Simulation summary

compound, space group, case, method, remark, Fermi-level DOS per atom [states/(eV atom)]
ScAl, Pm-3m, "randomly placed Al atoms on Sc sites, 6.1 per 100 lattice sites, or 12% of the Sc sites", PBEsol, "many defects may have changed form on relaxing; a cell changed shape, which a film might not allow", 0.54